Q: What does hybrid DFT (HSE06) give for a (100) slab of EuTiO₃Cl (C2/m, no. 12) (9.3 Å thick layer)?
A: The ionization energy is 7.0 eV.

Q: What does HSE06+D3(BJ) give for VB₂F₈ (C2/m, no. 12)?
A: The computed maximum bandgap in the neighbourhood of the Fermi energy is 5.125 eV, the computed energy gap between occupied and unoccupied states is 5.125 eV and the largest atomic spin magnetic moment is 2.466 Bohr magnetons.

Q: What does DFT (LDA) give for a (100) slab of HPN₂ (P2₁2₁2₁, no. 19) (9.3 Å thick layer)?
A: The electron affinity χ is 3.9 eV.

Q: What does DFT (r2SCAN) give for Br substituting for Te (site 4 of 4) in Zn2SeTe (P3m1) (1 in 12) (remark: doubtful)?
A: The substitution energy E_sub is 0.9 eV.

Q: What does DFT (PBEsol) give for vanadium substituting for hafnium in Hf₄GeSi (P4/mcc, no. 124) (1-in-16 replacement)?
A: The substitution energy E_sub is 1.0 eV.

Q: What does DFT (PBEsol) give for cadmium substituting for magnesium (CdMg) in MgZr₂N₃ (Pnma, no. 62) (1-in-8 replacement)?
A: The substitution energy E_sub is 3.3 eV.

Q: What does PET-OMAD-S (machine-learned potential) give for Sc2AlInN4 (Pm)?
A: The bulk modulus B is 147 GPa.

Q: What does HISS give for a (010) slab of Pd₄Au₃Sn₂ (C2/m, no. 12) (6.2 Å thick layer)?
A: The work function Φ is 4.7 eV.

Task: estimate the DFT (r2SCAN) result for a (112̄0) slab of SrGeF₆ (R3̄m, no. 166) (7.1 Å thick layer).
Answer: computed electronic band gap 7.0 eV

Task: estimate the DFT (PBEsol) result for a (101̄0) slab of Sc₂InN (thickness t ≈ 14 Å (ordered-cell indices), Al substitution at the outermost In sites).
Answer: DOS within ~0.2 eV of E_F 0.687 states/eV per atom

Task: estimate the PET-OMat-S (machine-learned potential) result for ScPd₆Ga₂ (C2/m, no. 12).
Answer: atomic volume 16 Å³/atom

Task: estimate the DFT (r2SCAN) result for Cr substituting for Fe in LiLa2FeO6 (R-3) (1 in 4) (remark: not the ground state).
Answer: net magnetic moment of the simulation cell (spin only) 10 Bohr magnetons and largest atomic spin magnetic moment 2.465 Bohr magnetons

Task: estimate the hybrid DFT (HSE06) result for iodine substituting for sulfur (IS) (site 3 of 3) in La₃AgSnS₇ (P6₃, no. 173) (1-in-28 replacement) (remark: doubtful: it includes the strain energy of another functional's geometry).
Answer: substitution energy E_sub 2.0 eV

Q: What does DFT (PBEsol) give for the (11-20) surface of V3Ru4Zn (R-3m) (10.5 Å film)?
A: The surface energy per unit area is 2.8 J/m^2.

Task: estimate the DFT (PBEsol) result for a neutral Ga vacancy (site 1 of 6) in InGa6As7 (R3m) (42-atom cell, from the pure elements) (remark: doubtful: it relaxed to a cell whose proportions differ from the given one's by over 8%).
Answer: E_form 3.0 eV

Task: estimate the hybrid DFT (HSE06) result for CaCuAsF (P4/nmm, no. 129).
Answer: computed electronic band gap 0.0 eV

Q: What does PET-OMat-S (machine-learned potential) give for Pb₃GeSe₆ (Pm, no. 6) (remark: doubtful: it includes the strain energy of another functional's geometry)?
A: The Ge₂Se₃–Pb₂Se₃ mixing energy (R3̄m endmembers as reference) is 33.28 meV atom⁻¹.

Task: estimate the DFT (PBEsol) result for Pd4Ag3Ga (I4/mmm).
Answer: frequency of the lowest Γ-point optical mode (negative values denote imaginary frequencies) 98.48 cm⁻¹

Q: What does MS-B86bl give for a (010) slab of InPd₄Sb₃ (Imm2, no. 44) (5.6 Å thick layer) (remark: doubtful)?
A: The DOS within ~0.2 eV of E_F is 0.889 states/eV per atom.

Q: What does hybrid DFT (HSE06) give for silicon substituting for phosphorus (SiP) in HfP₂S₆ (Fdd2, no. 43) (1-in-8 replacement) (remark: doubtful: it includes the strain energy of another functional's geometry)?
A: The substitution energy E_sub is 0.7 eV.

Task: estimate the WC result for bismuth substituting for tin (BiSn) in Sn₆SiO₈ (F4̄3m, no. 216) (16.7% Bi substitution) (remark: doubtful).
Answer: net magnetic moment of the simulation cell (spin only) 0.250 Bohr magnetons and largest atomic spin magnetic moment 0.021 Bohr magnetons

Task: estimate the MACE-MPA-0+D3(BJ) (machine-learned potential) result for BaSiTe3 (P-1).
Answer: frequency of the lowest Γ-point optical mode (negative values denote imaginary frequencies) 22.47 cm⁻¹

Q: What does DFT (r2SCAN) give for TiMoC (R3m, no. 160)?
A: The DOS within ~0.4 eV of E_F is 0.690 states/eV per atom.

Q: What does DFT (PBEsol) give for a (010) slab of Mg₂CdZnSe₄ (Cm, no. 8) (6.3 Å thick layer)?
A: The electron affinity χ is 3.7 eV.

Q: What does DFT (PBEsol) give for a neutral Na vacancy (site 1 of 2) in Na2NiPbO4 (P2/m) (32-atom cell, from the pure elements)?
A: The E_form is 2.1 eV.

Task: estimate the DFT (PBEsol) result for a (112̄0) slab of Mo₂Ru₃Ni (P6̄m2, no. 187) (4.1 Å thick layer).
Answer: DOS within ~0.2 eV of E_F 1.185 states/eV per atom and largest atomic spin magnetic moment 0.000 Bohr magnetons

Task: estimate the DFT (PBEsol) result for neutral antisite indium on the scandium sublattice (InSc) (site 2 of 4) in Sc₄In₃N₇ (Imm2, no. 44) (28-atom cell, μ_i = μ_i(pure element)).
Answer: E_form 4.2 eV

Task: estimate the hybrid DFT (HSE06) result for tellurium substituting for phosphorus (TeP) in CaRuFeP₂ (I4̄m2, no. 119) (1-in-10 replacement).
Answer: substitution energy E_sub 2.0 eV

Q: What does DFT (PBEsol) give for Au₃In₂Sn (P2₁/m, no. 11)?
A: The lattice parameter a is 8.379 angstrom, the b lattice parameter is 3.815 angstrom, the unit-cell edge length c is 8.945 angstrom, the D_calc is 12.13 g/cc, the average nearest-neighbour interatomic distance is 2.771 angstrom and the angle between the a and c axes of the conventional cell is 115.9 deg.

Q: What does DFT (LDA) give for Ti2InN (R-3m)?
A: The DOS within ~0.2 eV of E_F is 0.629 states/eV per atom and the Fermi-surface average of v_F is 2.395 10⁵ m/s.

Task: estimate the HSEsol result for a (100) slab of Pd₃Ag₄ (Immm, no. 71) (7.0 Å thick layer).
Answer: computed electronic band gap 0.0 eV

Task: estimate the DFT (r2SCAN) result for rock salt DySe.
Answer: net spin moment 2.2 μ_B/atom